| crystal | symmetry | system | method | result |
|---|---|---|---|---|
| MnP-type NiSi | - | +0.75% uniaxial strain along [010] | PBEsol+DMFT | largest screened d-shell local moment in the paramagnetic phase 0.017 μ_B; largest instantaneous d-shell moment m_inst 0.973 μ_B; m*/m_band 1.109 |
| Zn3Co6Si2Ge | Cmmm | - | PBEsol+DMFT | largest screened d-shell local moment in the paramagnetic phase 0.179 μ_B; largest instantaneous d-shell moment m_inst 1.325 μ_B; m*/m_band 1.445 |
| NbCu3 | Pm-3m | - | PBEsol+DMFT | largest screened d-shell local moment in the paramagnetic phase 0.992 μ_B; largest instantaneous d-shell moment m_inst 2.036 μ_B; m*/m_band 1.469 |
| CuCaO2 | Cmmm | - | PBEsol+DMFT | largest screened d-shell local moment in the paramagnetic phase 0.216 μ_B; largest instantaneous d-shell moment m_inst 0.789 μ_B; m*/m_band 1.973 |
| In3Fe2Mn | Cmmm | - | PBEsol+DMFT | largest screened d-shell local moment in the paramagnetic phase 3.398 μ_B; largest instantaneous d-shell moment m_inst 3.567 μ_B |
| Zn2Ti | P-62m | - | PBEsol+DMFT | largest screened d-shell local moment in the paramagnetic phase 0.305 μ_B; largest instantaneous d-shell moment m_inst 1.767 μ_B; m*/m_band 1.270 |
| RuW4 | I4/mmm | - | PBEsol+DMFT | largest screened d-shell local moment in the paramagnetic phase 0.262 μ_B; largest instantaneous d-shell moment m_inst 1.554 μ_B; m*/m_band 1.124 |
| InNi2AgSb | P3m1 | - | PBEsol+DMFT | largest screened d-shell local moment in the paramagnetic phase 0.042 μ_B; largest instantaneous d-shell moment m_inst 0.951 μ_B; m*/m_band 1.234 |